rhombohedral SrZr4(PO4)6 (R-3, rhombohedral), missing Sr atom, growth conditions giving the lowest defect formation energy / r2SCAN with HSE06 band edges (remark: further charges may be stable) / formation energy E_f of the defect with charge -1 for a Fermi level at the top of the valence band: 3.93 eV / formation energy E_f of the defect with charge -2 for a Fermi level at the top of the valence band: 5.79 eV